Computed values

Crystal; Symmetry; System; Functional; Remark; Result
α-Al2O3; R-3c, No. 167; Si–Zr complex (Si_Al–Zr_Al), charge -2, atom: Al with 3 O at 1.79 Å, 2.4 Å from the defect; r²SCAN ΔSCF; such values missed their lab check, which had only other elements; "core-level Al 2p binding-energy shift (relative to the perfect crystal) -1.70 eV; initial-state part of the Al 2p shift (relative to the perfect crystal) -1.29 eV; final-state (screening) part of the Al 2p shift (relative to the perfect crystal) -0.41 eV"
heterostructure of Al2O3 on 4H-SiC with (0001) substrate orientation; -; "Al atom (bonded to 4 O at 1.80 to 1.98 Å and 1 Al at 2.71 Å; 1.5 Å from the defect's centre; 1.5 Å into the amorphous Al2O3 from the interface at the C face (000-1) of 4H-SiC) at an O vacancy (charge 0; 2.1 Å into the amorphous Al2O3 from the interface at the C face (000-1) of 4H-SiC) in a stack"; HSE06 ΔSCF; "atoms' shifts narrowly missed their lab check; one small model of the interface; the frozen core made Al's shifts 12% off in test molecules"; core-level Al 2p binding-energy shift (relative to the same atom without the defect) -0.91 eV
Ti3AlC(001)/m-HfO2(001)/Ti3AlC(001) stack; -; "Al atom (bonded to 7 Ti at 2.72 to 2.90 Å, 1 Al at 2.74 Å and 1 Hf at 3.35 Å; bonded to the added Al; in the electrode's outer plane) at Al on Ti's site (in the electrode's outer plane) in a stack"; LAK ΔSCF on r²SCAN geometries; "atoms' shifts narrowly missed their lab check; one small model of the interface; the stack's own moments are left out; the frozen core made Al's shifts 12% off in test molecules"; core-level Al 2p binding-energy shift (relative to the same atom without the defect) 0.19 eV
amorphous Al2O3 on β-Ga2O3(-201); -; "Al atom (bonded to 5 O at 1.76 to 2.04 Å; 3.2 Å from the defect's centre; 3.8 Å into the amorphous Al2O3 from the interface) at an O vacancy (charge +2; 1.9 Å into the amorphous Al2O3 from the interface) in a stack"; PBEsol ΔSCF on HSE06 geometries; "atoms' shifts narrowly missed their lab check; one small model of the interface; the glass has partly ordered; the frozen core made Al's shifts 12% off in test molecules"; "core-level Al 2p binding-energy shift (relative to the mean line inside the amorphous Al2O3 without the defect) 1.08 eV; initial-state part of the Al 2p shift (relative to the mean line inside the amorphous Al2O3 without the defect) 1.14 eV; final-state (screening) part of the Al 2p shift (relative to the mean line inside the amorphous Al2O3 without the defect) -0.06 eV"
a-ZrO2-coated a-Al2O3; -; "Al atom (bonded to 3 O at 1.86 to 1.90 Å and 1 Zr at 3.03 Å; 1.7 Å from the defect's centre; 1.7 Å into the amorphous Al2O3 from the interface) at an O vacancy (charge -1; spin moment 1 μB; 0.1 Å into the amorphous Al2O3 from the interface) in a stack"; PBEsol ΔSCF on HSE06 geometries; "atoms' shifts narrowly missed their lab check; one small model of the interface; the mean of any spin-split line; the frozen core made Al's shifts 12% off in test molecules"; core-level Al 2p binding-energy shift (relative to the mean line inside the amorphous Al2O3 without the defect) -1.33 eV
Al2O3/GaN(0001); -; "Al atom (bonded to 1 H at 1.61 Å and 3 O at 1.71 to 1.80 Å; bonded to the added H; 4.3 Å into the amorphous Al2O3 from the interface at the Ga face (0001) of GaN) at interstitial H (charge -1; 3.3 Å into the amorphous Al2O3 from the interface at the Ga face (0001) of GaN) in a stack"; HSE06 ΔSCF; "atoms' shifts narrowly missed their lab check; one small model of the interface; the glass has partly ordered; includes a wider rearrangement of the stack; the frozen core made Al's shifts 12% off in test molecules"; core-level Al 2p binding-energy shift (relative to the mean line inside the amorphous Al2O3 without the defect) -0.16 eV
a-Al2O3-coated a-InGaZnO4; -; "Al atom (bonded to 4 O at 1.77 to 1.85 Å and 1 Cl at 2.36 Å; bonded to the added Cl; 0.3 Å into the amorphous InGaZnO4 from the interface) at an O vacancy with added 2 Cl (charge 0; 0.4 Å into the amorphous InGaZnO4 from the interface) in a stack"; HSE06 ΔSCF; "atoms' shifts narrowly missed their lab check; one small model of the interface; includes a wider rearrangement of the stack; the frozen core made Al's shifts 12% off in test molecules; the band offset between the layers probably has the wrong sign"; core-level Al 2p binding-energy shift (relative to the mean line inside the amorphous Al2O3 without the defect) -0.36 eV
Al2O3/Ge(001); -; "Al atom (bonded to 5 O at 1.79 to 1.98 Å; 3.4 Å from the defect's centre; 2.9 Å into the amorphous Al2O3 from the interface) at a Ge dangling bond (backed by three Ge) (charge +1; 0.3 Å into the Ge from the interface) in a stack"; PBEsol ΔSCF on HSE06 geometries; "atoms' shifts narrowly missed their lab check; one small model of the interface; includes a wider rearrangement of the stack; the frozen core made Al's shifts 12% off in test molecules"; "core-level Al 2p binding-energy shift (relative to the mean line inside the amorphous Al2O3 without the defect) 0.45 eV; initial-state part of the Al 2p shift (relative to the mean line inside the amorphous Al2O3 without the defect) 0.72 eV; final-state (screening) part of the Al 2p shift (relative to the mean line inside the amorphous Al2O3 without the defect) -0.27 eV"
a-Al2O3-coated a-InGa3Zn2O8; -; "Al atom (bonded to 5 O at 1.79 to 2.02 Å; bonded to the added O; 2.6 Å into the amorphous Al2O3 from the interface) at interstitial O (charge +1; spin moment 1 μB; 2.2 Å into the amorphous Al2O3 from the interface) in a stack"; HSE06 ΔSCF; "atoms' shifts narrowly missed their lab check; one small model of the interface; the mean of any spin-split line; includes a wider rearrangement of the stack; the frozen core made Al's shifts 12% off in test molecules"; core-level Al 2p binding-energy shift (relative to the same atom without the defect) 0.16 eV
antiferrodistortive SrTiO3; -; Al–F complex (Al_Ti–F_O), charge 0, on the O site with 2 Ti at 1.96 Å and 4 Sr at 2.76 Å, atom: Al with 5 O at 1.85 to 1.91 Å and 1 F at 1.95 Å, part of the defect; r²SCAN ΔSCF; such values missed their lab check, which had only other elements; "core-level Al 2p binding-energy shift (relative to Al on Ti's site at charge -1) 0.22 eV; initial-state part of the Al 2p shift (relative to Al on Ti's site at charge -1) 0.16 eV; final-state (screening) part of the Al 2p shift (relative to Al on Ti's site at charge -1) 0.06 eV"
Al2O3 on As-terminated In0.5Ga0.5As(001); -; "Al atom (bonded to 2 O at 1.78 to 1.82 Å, 1 F at 1.88 Å and 1 As at 2.45 Å; bonded to the added F; 1.1 Å into the amorphous Al2O3 from the interface) at an O vacancy with added F (charge +1; 0.9 Å into the amorphous Al2O3 from the interface) in a stack"; HSE06 ΔSCF; "atoms' shifts narrowly missed their lab check; one small model of the interface; the alloy is an ordered stand-in; the frozen core made Al's shifts 12% off in test molecules"; core-level Al 2p binding-energy shift (relative to the mean line inside the amorphous Al2O3 without the defect) 0.37 eV
zinc-blende AlAs; F-43m; vacancy of As next to interstitial H, charge 0, atom: Al with 3 As at 2.47 to 2.65 Å and 1 Al at 2.95 Å, 2.1 Å from the defect; PBEsol ΔSCF on r²SCAN geometries; "such values missed their lab check, which had only other elements; one k-point can split like atoms by about 0.3 eV"; core-level Al 2p binding-energy shift (relative to the perfect crystal) -0.12 eV